1. Cu3Zn4Al (space group C2/m, No. 12): r²SCAN N(EF) 0.18 per eV per atom